Computed values

| Crystal | Symmetry | Functional | Remark | ΔH$_{mix}$ from the Fm-3m end members Pd and Ru [meV per atom] |
|---|---|---|---|---|
| Pd$_3$Ru | Pm-3m | PW91 | doubtful: it includes the strain energy of another functional's geometry | 169.6 |